First-principles data

CaGaGe (P63/mmc), As substituting for Ge, 1 in 12 by DFT (PBE) -> density of states within about 0.4 eV of the Fermi energy 0.241 states/eV per atom
Ti3C2F (P-4m2), N substituting for C, 1 in 8 by DFT (PBE) -> density of states within about 0.4 eV of the Fermi energy 0.701 states/eV per atom
ordered YAl$_{0.5}$In$_{2.5}$ (I4/mmm) by DFT (r2SCAN) -> density of states within about 0.4 eV of the Fermi energy 0.382 states/eV per atom, G$_{VRH}$ 30.46 GPa, VRH-averaged elastic modulus E 78.47 GPa, mixing energy relative to YAl$_3$ and YIn$_3$ in the Pm$\bar{3}$m structure 29.05 meV/atom, Poisson's ratio (Voigt–Reuss–Hill average) 0.288, longitudinal wave speed c$_L$ in a polycrystal 3.874 km/s
Fe$_2$Mn$_2$NbTi (Cmc2$_1$) by rSCAN -> density of states within about 0.4 eV of the Fermi energy 1.300 states/eV per atom
hexagonal rhenium diboride by WC -> density of states within about 0.4 eV of the Fermi energy 0.223 states/eV per atom
MoMg$_2$N$_2$Cl (P$\bar{6}$m2), Bi$_{Mo}$, 1 in 4 by DFT (PBEsol) -> density of states within about 0.4 eV of the Fermi energy 0.220 states/eV per atom
cubic perovskite BaRuO3 (Pm-3m) by DFT (PBE) -> density of states within about 0.4 eV of the Fermi energy 0.572 states/eV per atom, degree of spin polarisation around E$_F$ -3.01 %, G$_{VRH}$ 84.22 GPa, VRH-averaged elastic modulus E 213.3 GPa, single-crystal elastic constant C11 265.4 GPa, single-crystal elastic constant C12 95.52 GPa
ordered Zr$_{0.25}$Ti$_{0.75}$N (C2/m), Pb$_{Ti}$ (site 1 of 2), 8.33% Pb by DFT (r2SCAN) -> density of states within about 0.4 eV of the Fermi energy 0.367 states/eV per atom
Sn$_2$Co$_3$Mo$_3$Si$_2$ (Pm) by DFT (PBEsol) -> density of states within about 0.4 eV of the Fermi energy 0.947 states/eV per atom
HgLa (P4/mmm), Cd$_{Hg}$, under +3% of biaxial strain in the (001) plane, 6.25% Cd by DFT (PBEsol) -> density of states within about 0.4 eV of the Fermi energy 1.142 states/eV per atom
NbSiC2 (P63mc) by BLYP -> density of states within about 0.4 eV of the Fermi energy 0.423 states/eV per atom
SnPtTe4 (P2/m), Sb substituting for Sn, 1 in 4 by PBE+D3(BJ) -> density of states within about 0.4 eV of the Fermi energy 0.419 states/eV per atom
Pd$_3$SnCd$_4$Li$_8$ (Pm$\bar{3}$m) by DFT (LDA) -> density of states within about 0.4 eV of the Fermi energy 0.259 states/eV per atom
NiRu (R$\bar{3}$m), neutral Ni$_{Ru}$, 32-atom cell by DFT (PBEsol) -> density of states within about 0.4 eV of the Fermi energy 1.446 states/eV per atom
ScIn2Al3S3Te6, sheet by DFT (PBEsol) -> density of states within about 0.4 eV of the Fermi energy 0.282 states/eV per atom
Rh3Te2 (Cmcm) by revPBE -> density of states within about 0.4 eV of the Fermi energy 0.632 states/eV per atom